Simulation summary

r²SCAN with HSE06 band edges predicts that the SiGe(110)–MoPt₂Si₃ interface (remark: this method failed its lab check) has an n-type Schottky barrier height of 0.80 eV and a p-type Schottky barrier height of 0.24 eV.
r²SCAN with HSE06 band edges gives the H-terminated diamond(001)–Y₃Ge₅ interface (remark: this method failed its lab check) an n-type Schottky barrier height of 3.69 eV and a p-type Schottky barrier height of 1.60 eV.
HSE06 + spin-orbit coupling gives the CdₓMg₁₋ₓSe (x = 0.25)/InP heterojunction, (110) orientation, at the in-plane lattice constant of InP a VBM of Cd₀.₂₅Mg₀.₇₅Se relative to InP of -1.054 eV, a calculated Eg(Cd₀.₂₅Mg₀.₇₅Se) of 2.863 eV and a calculated Eg(InP) of 1.384 eV.
a dielectric-dependent hybrid + spin-orbit coupling gives the KNbO₃/LaGaₓLu₁₋ₓO₃ (x = 0.5) heterojunction, (001) orientation, at the in-plane lattice constant of KTaO₃ (remark: this method failed a lab check: barrier for electrons) a CBM of LaGa₀.₅Lu₀.₅O₃ relative to KNbO₃ of 3.904 eV.
r²SCAN+rVV10 predicts that a film of ZrC(100) on PrOCl(001) (remark: this method failed a lab check: work of separation) has a separation work of 0.37 J/m2.
r²SCAN+rVV10 predicts that a film of Ni(111) on CaMg₂As₂(0001) has a shortest interfacial contact distance of 2.51 angstrom and an interface dipole Δ of 2.30 eV.
r²SCAN with HSE06 band edges gives Hf4CuSi4 on β-Ga2O3(001) (remark: this method failed its lab check) an n-type Schottky barrier height of 0.04 eV and a p-type Schottky barrier height of 4.15 eV.
r²SCAN+rVV10 gives a film of Rh(001) on SrHfO₃(001) an equilibrium interfacial distance d0 of 1.55 angstrom.
DFT-r2SCAN gives amorphous La0.6Al0.4O1.5 on monolayer MoS2 (remark: a learned potential made the glass; this method failed its lab check) a density of the insulating layer of 5.110 g/cc and an insulator ε∞ of 3.589.
DFT-r2SCAN gives a-ZrO₂ with a largely disordered HfPb overlayer, interfacial oxygen 2 nm⁻² (remark: a learned potential made the glass; this method failed its lab check) an EWF of 3.461 eV.
r²SCAN+rVV10 predicts that a film of Zr(0001) on Ag₂MoO₄(111) (remark: this method failed a lab check: work of separation) has a separation work of 4.97 J/m2.
r²SCAN+rVV10 predicts that a film of AuSn₄(010) on SiB₃(100) has a shortest interfacial contact distance of 2.30 angstrom and an interface dipole Δ of -0.72 eV.
r²SCAN with HSE06 band edges gives the α-Ga₂O₃(0001)–ZrC interface (remark: this method failed its lab check) an n-type Schottky barrier height of -0.25 eV and a p-type Schottky barrier height of 4.88 eV.
DFT-r2SCAN gives Pt_Mo at the MoSi₂(001)/Si(110) interface (1.59×10¹⁴/cm²) (remark: the contact is strongly strained; a lone dopant may differ; an idealized interface; this method failed its lab check) a segregation energy from bulk MoSi₂ of -1.33 eV.
r²SCAN+rVV10 with HSE06 band edges gives a film of Al(001) on YOF(0001) an n-type Schottky barrier height of 2.29 eV.
r²SCAN+rVV10 gives a film of PdCoO₂(0001) on RuSi(100) a shortest interfacial contact distance of 2.34 angstrom and an interface dipole Δ of -0.08 eV.
r²SCAN+rVV10 predicts that Au(111) on B-ended NbB2(0001) (aluminium diboride structure) has an ideal work of separation (W_sep) of 2.42 J/m2, an adhesion energy Wad (capped at twice the metal's surface energy) of 2.42 J/m2 and an equilibrium interfacial distance d0 of 2.13 angstrom.
DFT-r2SCAN gives the diamond(001)–MoP interface an interfacial energy σ of 4.87 J/m2.
r²SCAN+rVV10 predicts that I41/amd WB(001) on P213 RuSi(100) (remark: this method failed a lab check: work of separation) has a separation work of 4.15 J/m2.
r²SCAN+rVV10 with HSE06 band edges predicts that the Tc(0001)/VFeSb(110) contact (remark: this method failed a lab check: a barrier's change between two metals on one substrate) has an n-type Schottky barrier height of 0.57 eV and a p-type Schottky barrier height of 0.87 eV.
DFT-r2SCAN predicts that the c-BN(001)–ZrPd₃ interface has an interfacial energy σ of 4.13 J/m2.
r²SCAN+rVV10 predicts that a film of CrB(021) on K₃P(0001) (remark: this method failed a lab check: work of separation) has a separation work of 1.78 J/m2.
r²SCAN+rVV10 gives a film of Pt₃Sn(111) on Sr-terminated SrSnO₃(010) an equilibrium interfacial distance d0 of 2.66 angstrom.
DFT-r2SCAN gives a-SiO₂ with a Ca₃Au overlayer (remark: a learned potential made the glass) an EWF of 3.160 eV and a workfunction of the detached gate metal of 2.683 eV.